Calculated properties

lanthanum orthoborate (LaBO3) [Pnma, orthorhombic] | Boltzmann equation in r2SCAN | wave-like tunneling fraction of the lattice thermal conductivity at 300 K from the Boltzmann transport equation with r2SCAN 7.00 % | ratio of largest to smallest principal lattice thermal conductivity at 300 K from the phonon Boltzmann equation at the r²SCAN level 1.01 | κ_lat along the lowest-conductivity axis (T = 300 K, BTE, r²SCAN) 4.07 W/m-K | mean phonon Γ/ω at 300 K (r2SCAN BTE) 2.20 % | orientationally averaged κ_lat at 300 K from r2SCAN 4.09 W/m-K